Relaxed structures from a DFT study of Li on Zn's site next to interstitial F in InGaZnO4 (P2/m)

They can include metastable forms and reference structures, such as a clean host or a free molecule. Learned potentials proposed many of the starting structures, and made any amorphous part.

A periodic cell (FGa24In24LiO96Zn23, net moment 2 μB), relaxed in HSE06:
169
Lattice="-6.6269 -7.6318 8.5523 -6.6422 7.5823 -8.6074 -3.3892 -9.5682 -8.6349" pbc="T T T"
O -9.967 -1.951 -14.904
Ga -8.414 -2.945 -14.673
O -13.343 -5.776 -12.87
O -6.715 -5.758 -12.827
O -8.375 -2.951 -12.765
O -10.006 -0.062 -12.814
O -10.004 -5.775 -12.716
O -11.66 -2.918 -12.692
O -8.301 2.833 -12.632
In -11.678 -4.837 -11.718
In -8.372 -4.836 -11.668
In -10.021 -1.964 -11.689
In -6.692 -1.974 -11.666
In -8.346 0.881 -11.704
O -11.71 -6.761 -10.736
O -6.716 -3.891 -10.672
O -8.366 -1.035 -10.686
O -8.375 -6.737 -10.584
O -10.027 -3.879 -10.571
Ga -6.928 -9.459 -8.754
Zn -11.655 -6.686 -8.756
Li -16.561 -9.525 -8.737
Zn -5.01 -6.74 -8.693
Zn -6.678 -3.884 -8.685
Zn -8.348 -1.058 -8.705
Ga -8.405 -6.683 -8.638
Ga -10.036 -3.868 -8.629
Ga -5.015 -1.053 -8.6
Ga -6.681 1.712 -8.622
F -6.698 5.884 -8.616
Ga -8.219 4.678 -8.535
O -13.338 -7.689 -8.414
O -6.807 -7.647 -8.41
O -8.424 -4.825 -8.435
O -10.071 -2 -8.424
O -9.981 -7.633 -8.33
O -11.624 -4.787 -8.322
O -4.977 -4.793 -8.296
O -6.631 -1.945 -8.291
O -8.297 0.855 -8.278
O -6.711 3.506 -8.347
O -15.007 -6.756 -6.468
O -11.695 -1.043 -6.457
O -8.307 4.697 -6.458
O -13.408 -9.65 -6.363
O -6.764 -9.604 -6.388
O -8.405 -6.727 -6.449
O -10.044 -3.896 -6.45
O -3.399 -3.886 -6.427
O -13.249 -3.843 -6.358
O -5.037 -1.066 -6.421
O -6.697 1.742 -6.37
O -9.963 -9.525 -6.329
O -11.592 -6.678 -6.334
O -4.977 -6.678 -6.326
O -6.617 -3.846 -6.34
O -8.271 -1.014 -6.308
O -9.904 1.884 -6.339
O -4.95 4.754 -6.341
Ga -8.371 -10.526 -6.156
Ga -3.348 -7.655 -6.197
Zn -11.648 -10.556 -6.106
Zn -5.018 -10.508 -6.06
Zn -13.314 -7.658 -6.115
Ga -9.991 -7.651 -6.137
Zn -6.693 -7.641 -6.071
Ga -11.641 -4.804 -6.128
Ga -4.998 -4.803 -6.122
Zn -10.001 -1.967 -6.052
Ga -6.649 -1.967 -6.146
Ga -8.311 0.872 -6.149
Zn -4.976 0.877 -6.062
Zn -6.636 3.688 -6.079
Zn -8.341 -4.8 -6.034
Zn -3.325 -1.957 -6.022
O -8.366 -10.539 -4.216
O -9.994 -7.669 -4.198
O -11.654 -4.808 -4.186
O -5.006 -4.784 -4.175
O -13.295 -1.987 -4.201
O -6.652 -1.967 -4.198
O -8.325 0.898 -4.208
O -9.993 -13.391 -4.112
O -11.648 -10.537 -4.122
O -13.284 -7.702 -4.131
O -6.668 -7.643 -4.084
O -8.311 -4.781 -4.051
O -9.986 -1.945 -4.067
O -11.605 0.916 -4.104
O -4.959 0.932 -4.078
O -3.288 -1.918 -4.036
In -9.961 1.887 -3.158
In -11.67 -12.451 -3.118
In -8.353 -12.438 -3.1
In -10.003 -9.587 -3.101
In -6.691 -9.566 -3.095
In -11.649 -6.736 -3.111
In -8.333 -6.709 -3.067
In -5.008 -6.698 -3.09
In -11.665 -0.995 -3.073
In -8.306 -1.004 -3.139
In -4.996 -0.988 -3.108
In -6.646 1.872 -3.114
In -3.323 1.908 -3.11
In -13.295 -3.871 -3.033
In -9.988 -3.851 -3.047
In -6.656 -3.849 -3.042
In -3.333 -3.827 -3.018
O -11.718 -14.364 -2.128
O -6.709 -11.488 -2.104
O -8.36 -8.636 -2.092
O -10.015 -5.781 -2.075
O -3.364 -5.76 -2.059
O -6.674 -0.038 -2.108
O -8.326 -14.341 -1.99
O -10.007 -11.495 -1.99
O -11.654 -8.654 -1.989
O -5.023 -8.599 -1.964
O -13.305 -5.839 -2.005
O -6.659 -5.754 -1.951
O -11.642 -2.908 -2.038
O -5.013 -2.878 -2.05
O -9.937 -0.014 -2.022
O -3.352 0.014 -1.978
O -8.311 -2.867 -1.945
O -1.687 -2.848 -1.871
Ga -9.799 0.067 -0.178
Zn -6.687 -11.463 -0.115
Zn -8.327 -8.621 -0.105
Zn -9.982 -5.763 -0.093
Zn -3.33 -5.738 -0.077
Zn -4.962 -2.869 -0.062
Zn -6.656 0.021 -0.132
Ga -8.361 -14.341 -0.044
Ga -10.005 -11.511 -0.043
Ga -5.034 -8.604 -0.021
Ga -6.67 -5.751 -0.007
Zn -11.679 -2.938 -0.038
Ga -8.315 -2.888 -0.008
O -8.388 -12.46 0.15
O -10.032 -9.633 0.155
O -11.676 -6.818 0.168
O -5.058 -6.727 0.194
O -6.701 -3.865 0.175
O -8.309 -0.981 0.214
O -9.94 -15.24 0.288
O -6.623 -9.534 0.28
O -8.269 -6.684 0.283
O -9.917 -3.815 0.288
O -3.252 -3.801 0.327
O -5.012 -0.906 0.318
O -2.121 -0.905 0.445
O -11.221 -0.821 0.517
O -6.694 -5.762 2.131
O -8.333 -2.909 2.126
O -8.251 -8.579 2.243
O -9.905 -5.719 2.228
O -4.918 -2.829 2.236
Ga -8.29 -6.693 2.436
Ga -9.945 -3.831 2.417
Ga -3.288 -3.804 2.423
Zn -8.318 -12.412 2.539
Ga -6.643 -9.549 2.461
Zn -4.987 -6.684 2.523
Zn -6.627 -3.834 2.538
O -8.306 -6.69 4.37
In -8.272 -8.584 5.524
In -6.632 -5.738 5.541
O -6.662 -7.609 6.521

A periodic cell (FGa24In24LiO96Zn23, charge -1, net moment 1 μB), relaxed in HSE06:
169
Lattice="-6.6269 -7.6318 8.5523 -6.6422 7.5823 -8.6074 -3.3892 -9.5682 -8.6349" pbc="T T T"
O -9.954 -1.921 -14.912
O -13.364 -5.812 -12.834
O -6.709 -5.787 -12.806
O -8.342 -2.927 -12.834
O -10.011 -0.055 -12.825
O -10.011 -5.777 -12.726
O -11.666 -2.913 -12.722
O -8.303 2.829 -12.665
In -10.004 -1.961 -11.757
In -11.682 -4.832 -11.742
In -8.366 -4.813 -11.73
In -6.691 -1.976 -11.682
In -8.341 0.884 -11.732
O -11.7 -6.737 -10.723
O -6.725 -3.887 -10.679
O -8.37 -1.031 -10.7
O -8.402 -6.699 -10.601
O -10.023 -3.859 -10.606
Li -16.508 -9.44 -8.763
F -4.979 -8.937 -8.757
Zn -5.024 -6.803 -8.653
Ga -14.92 -6.692 -8.674
Zn -11.678 -6.713 -8.734
Ga -8.461 -6.659 -8.662
Zn -6.684 -3.879 -8.693
Ga -10.037 -3.845 -8.665
Zn -8.333 -1.033 -8.721
Zn -10.002 1.755 -8.727
Ga -8.335 4.444 -8.717
Ga -13.353 -9.604 -8.634
Ga -6.752 -9.489 -8.57
Ga -5.024 -1.034 -8.591
Ga -6.661 1.781 -8.605
O -13.356 -7.709 -8.441
O -6.926 -7.581 -8.371
O -8.443 -4.802 -8.431
O -10.064 -1.98 -8.437
O -6.697 3.652 -8.376
O -10.003 -7.633 -8.32
O -11.614 -4.782 -8.335
O -4.979 -4.786 -8.293
O -6.633 -1.936 -8.294
O -8.278 0.896 -8.294
O -13.351 -9.608 -6.476
O -6.752 -9.554 -6.475
O -11.685 -1.033 -6.455
O -9.957 -9.528 -6.355
O -14.948 -6.731 -6.353
O -8.456 -6.686 -6.374
O -10.05 -3.859 -6.448
O -3.402 -3.866 -6.426
O -5.049 -1.031 -6.427
O -6.693 1.801 -6.428
Ga -14.984 -10.526 -6.271
O -11.597 -6.669 -6.345
O -4.975 -6.671 -6.333
O -13.226 -3.822 -6.347
O -6.623 -3.821 -6.337
O -8.262 -0.983 -6.32
O -9.911 1.852 -6.31
O -8.374 4.657 -6.342
O -4.93 4.761 -6.322
Ga -8.339 -10.51 -6.186
Ga -3.307 -7.618 -6.226
Ga -5.006 -4.8 -6.163
Zn -11.665 -10.54 -6.095
Zn -5.012 -10.483 -6.096
Zn -13.288 -7.683 -6.079
Ga -10.006 -7.651 -6.131
Zn -6.727 -7.603 -6.112
Ga -11.627 -4.798 -6.147
Ga -6.65 -1.947 -6.121
Ga -8.297 0.895 -6.127
Zn -6.633 3.755 -6.073
Zn -8.355 -4.77 -6.044
Zn -9.99 -1.941 -6.041
Zn -3.334 -1.933 -6.028
Zn -4.981 0.905 -6.027
O -8.353 -10.532 -4.239
O -10.016 -7.687 -4.187
O -11.627 -4.825 -4.202
O -5.021 -4.783 -4.205
O -13.295 -1.97 -4.212
O -6.651 -1.942 -4.175
O -8.298 0.903 -4.186
O -9.997 -13.404 -4.1
O -11.631 -10.549 -4.107
O -13.258 -7.689 -4.089
O -6.673 -7.639 -4.103
O -8.308 -4.77 -4.056
O -9.958 -1.932 -4.053
O -11.595 0.924 -4.072
O -3.298 -1.901 -4.042
O -4.955 0.936 -4.048
In -11.67 -12.461 -3.106
In -8.353 -12.432 -3.12
In -9.999 -9.59 -3.096
In -6.685 -9.557 -3.116
In -11.644 -6.735 -3.071
In -8.334 -6.71 -3.099
In -5.012 -6.704 -3.121
In -13.277 -3.878 -3.135
In -9.978 -3.852 -3.055
In -6.656 -3.844 -3.054
In -3.353 -3.841 -3.103
In -8.305 -0.989 -3.054
In -9.952 1.862 -3.081
In -6.643 1.879 -3.08
In -11.629 -0.997 -3.047
In -4.985 -0.981 -3.037
In -1.656 -0.941 -3.011
In -3.328 1.886 -3.011
O -11.706 -14.356 -2.104
O -6.705 -11.476 -2.119
O -8.354 -8.635 -2.098
O -9.999 -5.781 -2.077
O -3.366 -5.761 -2.096
O -11.662 -2.939 -2.073
O -5.001 -2.907 -2.051
O -6.663 -0.031 -2.058
O -8.32 -14.31 -1.995
O -9.992 -11.493 -1.981
O -11.649 -8.657 -1.974
O -5.018 -8.605 -1.987
O -13.307 -5.791 -1.99
O -6.656 -5.755 -1.965
O -1.673 -2.905 -1.962
O -8.305 -2.888 -1.94
O -9.939 -0.026 -1.945
O -3.365 -0.043 -1.9
Zn -6.659 -11.435 -0.136
Zn -8.33 -8.611 -0.112
Zn -9.971 -5.756 -0.091
Zn -11.633 -2.86 -0.091
Zn -4.97 -2.873 -0.061
Zn -6.643 -0.004 -0.07
Ga -10.004 -11.503 -0.036
Ga -5.032 -8.609 -0.048
Ga -6.675 -5.753 -0.023
Ga -8.315 -2.894 0.003
O -8.352 -12.407 0.178
O -10.035 -9.618 0.165
O -11.676 -6.786 0.155
O -5.078 -6.743 0.181
O -6.703 -3.874 0.185
O -8.343 -1.013 0.197
O -9.819 -15.094 0.34
O -6.622 -9.519 0.278
O -8.266 -6.679 0.281
O -3.312 -3.922 0.319
O -9.919 -3.819 0.285
O -11.54 -0.951 0.31
O -4.946 -0.929 0.331
O -1.92 -1.436 0.51
O -6.693 -5.769 2.146
O -8.337 -2.915 2.147
O -8.249 -8.565 2.245
O -9.903 -5.722 2.231
O -4.918 -2.841 2.249
Ga -9.944 -3.834 2.441
Zn -8.303 -12.393 2.504
Ga -6.635 -9.532 2.463
Ga -8.29 -6.687 2.465
Ga -3.331 -3.848 2.472
Zn -4.995 -6.692 2.561
Zn -6.635 -3.837 2.552
O -8.314 -6.685 4.404
In -6.629 -5.753 5.581
O -6.624 -7.674 6.51

A periodic cell (FGa24In24LiO96Zn23, charge -2), relaxed in HSE06:
169
Lattice="-6.6269 -7.6318 8.5523 -6.6422 7.5823 -8.6074 -3.3892 -9.5682 -8.6349" pbc="T T T"
O -9.965 -1.929 -14.891
O -13.381 -5.831 -12.818
O -6.72 -5.788 -12.815
O -11.661 -2.939 -12.755
O -8.338 -2.936 -12.836
O -10.012 -0.053 -12.822
O -9.988 -5.797 -12.696
O -8.308 2.825 -12.65
In -11.685 -4.841 -11.769
In -10.013 -1.976 -11.793
In -8.361 -4.82 -11.714
In -6.699 -1.975 -11.686
In -8.348 0.882 -11.725
O -11.706 -6.742 -10.721
O -6.725 -3.877 -10.681
O -8.384 -1.039 -10.706
O -8.384 -6.713 -10.578
O -10.024 -3.863 -10.608
F -4.997 -8.689 -9.172
Zn -5.034 -6.76 -8.658
Ga -14.938 -6.71 -8.659
Zn -11.684 -6.719 -8.735
Ga -10.039 -3.857 -8.673
Zn -6.69 -3.878 -8.698
Zn -8.341 -1.028 -8.73
Ga -13.37 -9.612 -8.637
Ga -6.621 -9.549 -8.623
Ga -8.446 -6.689 -8.637
Ga -5.027 -1.027 -8.593
Ga -6.677 1.811 -8.596
Ga -8.351 4.588 -8.598
O -13.363 -7.717 -8.441
O -8.442 -4.815 -8.43
O -10.069 -1.987 -8.432
O -6.712 3.679 -8.388
O -10.011 -7.639 -8.319
O -6.929 -7.625 -8.308
O -11.616 -4.787 -8.337
O -4.985 -4.771 -8.288
O -6.638 -1.933 -8.295
O -8.283 0.895 -8.298
O -13.357 -9.613 -6.477
O -6.736 -9.566 -6.41
O -9.954 -9.533 -6.36
O -8.469 -6.683 -6.364
O -10.056 -3.867 -6.445
O -3.4 -3.867 -6.431
O -13.232 -3.83 -6.358
O -11.693 -1.039 -6.444
O -5.047 -1.036 -6.429
O -6.693 1.787 -6.44
Ga -14.997 -10.53 -6.28
O -14.946 -6.73 -6.337
O -11.604 -6.673 -6.342
O -4.978 -6.66 -6.313
O -6.625 -3.821 -6.333
O -8.266 -0.986 -6.325
O -9.92 1.836 -6.32
O -8.343 4.564 -6.311
O -4.931 4.754 -6.32
Zn -5.02 -10.573 -6.202
Ga -8.319 -10.507 -6.206
Ga -3.313 -7.624 -6.22
Zn -11.663 -10.539 -6.111
Zn -13.294 -7.69 -6.078
Ga -10.012 -7.657 -6.133
Zn -6.728 -7.623 -6.132
Ga -11.635 -4.803 -6.141
Ga -5.004 -4.796 -6.147
Zn -9.994 -1.946 -6.057
Ga -6.654 -1.947 -6.129
Ga -8.302 0.893 -6.128
Zn -8.357 -4.773 -6.044
Zn -3.329 -1.938 -6.022
Zn -4.98 0.903 -6.033
Zn -6.62 3.73 -6.046
O -8.37 -10.541 -4.24
O -10.022 -7.689 -4.187
O -11.64 -4.826 -4.197
O -5.016 -4.775 -4.192
O -13.305 -1.993 -4.212
O -6.658 -1.944 -4.182
O -8.3 0.902 -4.187
O -9.989 -13.413 -4.107
O -11.635 -10.536 -4.119
O -13.262 -7.691 -4.086
O -6.676 -7.629 -4.107
O -8.308 -4.771 -4.054
O -9.95 -1.94 -4.065
O -11.598 0.929 -4.074
O -4.967 0.945 -4.061
O -3.296 -1.919 -4.045
In -6.682 -9.572 -3.17
In -11.67 -12.445 -3.142
In -8.359 -12.439 -3.117
In -9.996 -9.591 -3.098
In -11.649 -6.735 -3.07
In -8.332 -6.716 -3.1
In -5.015 -6.706 -3.122
In -13.295 -3.877 -3.089
In -9.981 -3.86 -3.06
In -3.345 -3.837 -3.06
In -11.622 -1.011 -3.079
In -8.307 -0.99 -3.053
In -4.994 -0.986 -3.064
In -9.962 1.856 -3.072
In -6.64 1.871 -3.06
In -6.656 -3.847 -3.05
In -1.662 -0.961 -2.96
In -3.323 1.882 -3.007
O -11.717 -14.287 -2.138
O -6.703 -11.478 -2.13
O -8.344 -8.642 -2.108
O -9.999 -5.787 -2.078
O -3.375 -5.771 -2.085
O -11.648 -2.946 -2.075
O -6.668 -0.04 -2.056
O -8.339 -14.322 -1.979
O -9.995 -11.488 -1.983
O -11.651 -8.658 -1.974
O -5.021 -8.618 -2.004
O -13.308 -5.801 -1.984
O -6.659 -5.756 -1.963
O -5.016 -2.903 -2.047
O -3.412 -0.054 -1.956
O -8.308 -2.891 -1.941
O -1.685 -2.916 -1.926
O -9.939 -0.036 -1.947
Zn -6.662 -11.442 -0.148
Zn -8.324 -8.614 -0.122
Ga -5.035 -8.613 -0.07
Zn -9.972 -5.759 -0.09
Zn -3.356 -5.796 -0.104
Zn -11.65 -2.865 -0.089
Zn -4.963 -2.856 -0.054
Zn -6.612 -0.016 -0.066
Ga -10.003 -11.501 -0.038
Ga -6.675 -5.755 -0.02
Ga -8.316 -2.895 0.002
O -8.357 -12.416 0.171
O -10.036 -9.614 0.161
O -11.685 -6.778 0.153
O -5.076 -6.749 0.173
O -6.703 -3.874 0.186
O -8.344 -1.014 0.197
O -6.619 -9.524 0.274
O -8.268 -6.684 0.269
O -3.314 -3.894 0.332
O -9.919 -3.82 0.287
O -11.555 -0.958 0.315
O -4.908 -0.918 0.337
O -9.833 -15.1 0.38
O -1.862 -1.251 0.377
O -6.697 -5.774 2.139
O -8.248 -8.567 2.239
O -9.896 -5.728 2.229
O -8.335 -2.919 2.151
O -4.912 -2.845 2.262
Ga -9.946 -3.836 2.438
Zn -8.306 -12.396 2.521
Ga -6.64 -9.541 2.471
Ga -8.287 -6.693 2.482
Ga -3.319 -3.86 2.481
Zn -5.001 -6.697 2.564
Zn -6.624 -3.838 2.551
O -8.31 -6.695 4.416
In -6.643 -5.762 5.61
O -6.589 -7.707 6.48
Li -6.671 -7.571 8.481
